First-principles data

crystal	symmetry	theory	bulk elastic modulus [GPa]	measured
Y2MnPd3Si4	P-4m2	r²SCAN	127	-
lead sulphide (PbS)	P63mc	r2SCAN+rVV10	38	PbS (galena, Fm-3m): bulk modulus 58.6 GPa (single crystal, 298 K, adiabatic)
Ga3ZnIr2Ca2	Cm	r²SCAN	59	-
RuOCl2	Immm	r2SCAN+rVV10	55	-